{"compound": "PdNiIn3", "space_group": "P-3m1, trigonal", "system": "(11-20) face, 8.9 Å thick", "method": "HSE", "remark": "doubtful: it includes the strain energy of another functional's geometry", "E_surf [J m-2]": 0.97}
{"compound": "Zr4RuRh", "space_group": "P4/mmm, tetragonal", "system": "(110) face, 9.3 Å thick", "method": "rMS-RPBEl", "remark": "doubtful: it includes the strain energy of another functional's geometry", "E_surf [J m-2]": 1.70}
{"compound": "Fe3Co4", "space_group": "I4/mmm, tetragonal", "system": "(001) face, 9.8 Å thick", "method": "GGA-PBEsol", "E_surf [J m-2]": 2.75}
{"compound": "NbSeI", "space_group": "F-43m, cubic", "system": "(001) face, 10.7 Å thick", "method": "PET-MAD-S 1.6 (machine-learned potential)", "E_surf [J m-2]": 0.17}
{"compound": "Co2V2O7", "space_group": "C2/m, monoclinic", "system": "(010) face, 8.5 Å thick", "method": "HSE", "E_surf [J m-2]": 0.48}
{"compound": "Y3CBi", "space_group": "P63/mmc", "system": "(10-10) surface, 11.7 Å film", "method": "LDA", "remark": "doubtful: it includes the strain energy of another functional's geometry", "E_surf [J m-2]": 0.81}
{"compound": "Cu2SnBi", "space_group": "P-3m1, trigonal", "system": "(10-10) face, 7.3 Å thick", "method": "MACE-MPA-0 (machine-learned potential)", "E_surf [J m-2]": 0.49}
{"compound": "ordered Ta0.5Nb0.5W", "space_group": "P4/mmm, tetragonal", "system": "(110) face, 9.1 Å thick", "method": "vdW-DF3-opt1", "remark": "doubtful: it includes the strain energy of another functional's geometry", "E_surf [J m-2]": 3.08}
{"compound": "ScCoP", "space_group": "Pnma", "system": "(010) surface, 9.3 Å film", "method": "HISS", "remark": "doubtful: it includes the strain energy of another functional's geometry", "E_surf [J m-2]": 2.07}
{"compound": "RuCo2Ni", "space_group": "R3m, rhombohedral", "system": "(11-20) face, 7.6 Å thick", "method": "PET-OMat-S (machine-learned potential)", "E_surf [J m-2]": 2.38}
{"compound": "Mn5Ge", "space_group": "Cmmm, orthorhombic", "system": "(100) face, 5.6 Å thick", "method": "GGA-PBEsol", "remark": "doubtful", "E_surf [J m-2]": 2.68}
{"compound": "PtAgO2", "space_group": "P2/m, monoclinic", "system": "(001) face, 14.0 Å thick", "method": "MACE-MPA-0 (machine-learned potential)", "E_surf [J m-2]": 0.29}